First-principles data

| Compound | Case | Theory | Remark | Change in adsorption energy from the clean surface (positive if weaker) [eV] |
|---|---|---|---|---|
| atomic B on B-precovered Rh(111) (23.5 B/nm²) | 1.57 nm² cell | r²SCAN+rVV10//rev-vdW-DF2 | the same calculation in rev-vdW-DF2 missed its lab check on clean surfaces; the surface itself rearranges; the layer has a lower arrangement that the search missed; the search may have missed a lower arrangement of the layer; the slab's lower magnetic state isn't used; the clean surface's cell may differ in width | -0.05 |